PtS2O8 in C2/m was studied in r2SCAN meta-GGA, where its calculated lowest direct bandgap equals 2.334 eV.
SnPbSTe in I-4m2 was studied in r2SCAN+rVV10, where its R at 589 nm equals 59.55 %, its optical constant n at 589 nm equals 4.960, its extinction coefficient κ (λ = 589 nm) equals 3.677, its optical constant n at 193 nm equals 1.130 and its extinction coefficient κ (λ = 193 nm) equals 1.506.
Within PET-OMat-S (machine-learned potential), Pt3Co3MoTi in P-4m2 is found to have a bulk modulus of 211 GPa.
Within MGGAC, Fe2CrCSn in P4/mmm (under biaxial strain of -2% in the (001) plane) is found to have a DOS near E_F (about ±0.2 eV) of 0.632 states/eV per atom, a spin polarization ratio near the Fermi energy of -37.91 % and a maximum atom-resolved spin moment of 2.197 μ_B.
SnCdRb2Te4 in I-42m was studied in PET-OMAD-S+D3(BJ) (machine-learned potential), where its ΔE_f equals -0.62 eV atom⁻¹.
Within LAK, Ga2SeSTe in Cc (sheared by +4.5% between the [010] and [001] axes) is found to have a median photon energy of the optical transitions of 5.500 eV, an E(ε) − E(0) of 3.846 meV atom⁻¹ and a τ of 1.010 GPa.
Within DFT (PBEsol), Mn4YBaP4 in P4/mmm (under 3 GPa) is found to have a volume of 15.5 A^3/atom.
TaCdCu in P4/nmm was studied in PET-OMat-S (machine-learned potential), where its volume equals 17.1 A^3/atom.
BiAg8Ca2Sb in P-4m2 (sheared by +6.75% between the [100] and [001] axes) was studied in DFT (PBEsol), where its calculated bandgap equals 0.00 eV.
SnLi2I4 in P-1 (atomic ordering with P-1 symmetry) was studied in DFT (PBEsol) (remark: doubtful), where its direction-averaged hole mass m_h (harmonic mean) equals 0.782 m_0.
Al2Mn2Ba in I4/mmm was studied in optB86b-vdW, where its net spin moment equals 0.00 μB per atom.
Within MACE-MPA-0 (machine-learned potential), Mn4NbZr3 in Pmmm is found to have a volume of 16.0 A^3/atom.
zinc fluorotitanate in Fm-3m (under 12 GPa) was studied in LC-ωPBE, where its calculated lowest direct bandgap equals 12.09 eV.
Ga5PtLa in P4/mmm was studied in PET-OMat-S (machine-learned potential), where its elastic constant C44 equals 47.26 GPa, its Poisson's ratio (Hill) equals 0.245, its longitudinal sound velocity v_l (polycrystalline) equals 4.082 km s⁻¹, its speed of sound (shear waves, polycrystal) equals 2.373 km s⁻¹ and its Debye characteristic temperature from elastic data equals 287.3 K.
Within HSE06+D3(BJ), C2N2O6S2 in C2/c (under 6 GPa) is found to have a calculated bandgap of 5.27 eV.
Within TASK, SnPbS2 in Amm2 is found to have an effective mass of electrons of 0.23 m_0.
Within DFT (PBEsol), Re4S2Se5Te in P3m1 is found to have a net spin moment of 0.04 μB per atom.
Within SevenNet-l3i5 (machine-learned potential), Al2B4PAs5 in Cm is found to have a bulk modulus of 92 GPa.
ZrNi4Sb in F-43m was studied in SOGGA, where its net spin moment equals 0.16 μB per atom.
CoTa in Pnma was studied in DFT-LDA (remark: doubtful: it includes the strain energy of another functional's geometry), where its ΔE_f equals -0.29 eV atom⁻¹.
Sn2CsBr5 in I4/mcm was studied in DFT (PBEsol), where its direction-averaged hole mass m_h (harmonic mean) equals 1.582 m_0.
YScCO in P63mc was studied in SevenNet-l3i5 (machine-learned potential), where its ΔE_f equals -1.83 eV atom⁻¹.
Within r2SCAN meta-GGA, Mo8Cu in I4/mmm is found to have a bulk modulus of 250 GPa.
Co4Rh in I4/m was studied in DFT-LDA (remark: doubtful: it includes the strain energy of another functional's geometry), where its ΔE_f equals 0.08 eV atom⁻¹.
GaIn5As2Sb4 in Cm (under biaxial strain of +1% in the (010) plane) was studied in optPBE-vdW, where its volume equals 33.9 A^3/atom.
Al5Cu2NiCoRu in Amm2 (-3.6% axial strain along [001] at fixed cross-section) was studied in r2SCAN meta-GGA, where its DOS near E_F (about ±0.2 eV) equals 0.237 states/eV per atom, its spin polarization ratio near the Fermi energy equals 9.06 % and its maximum atom-resolved spin moment equals 0.632 μ_B.
AuNb2C in P63/mmc (under biaxial strain of +2% in the (11-20) plane) was studied in DFT (PBEsol), where its volume equals 14.9 A^3/atom.
Within r2SCAN meta-GGA, WCrNb in P-4m2 is found to have a volume of 15.6 A^3/atom.
Within rMGGAC, 2H-silver aluminium oxide (sheared by +1.2% between the [11-20] and [1-100] axes) (remark: doubtful) is found to have a direction-averaged hole mass m_h (harmonic mean) of 2.915 m_0.
Y6CAs2S3 in C2/m (on the lattice of Y6CP2S3) was studied in SG4, where its DOS near E_F (about ±0.4 eV) equals 0.244 states/eV per atom.
Within vdW-DF2, As2Te5 in C2/m (under biaxial strain of +1% in the (100) plane) is found to have a DOS near E_F (about ±0.2 eV) of 0.117 states/eV per atom.
B2SbAs in Cm (under uniaxial strain of +1% in the [100] direction) was studied in DFT (PBEsol), where its effective mass of electrons equals 0.29 m_0.